the gas-phase dissociative ionization e⁻ + NbH → Nb + H⁺ + 2 e⁻ | B2GP-PLYP-D3(BJ)//ωB97X-D3(BJ) (remark: not checked against measurements) | 0 K thermochemical threshold energy 16.23 eV
gas-phase dissociative electron attachment e⁻ + C6H5I → C6H4I (SMILES Ic1[c]cccc1) + H⁻, parent molecule: iodobenzene | B2GP-PLYP-D3(BJ)//ωB97X-D3(BJ) (remark: not checked against measurements) | 0 K thermochemical threshold energy 4.29 eV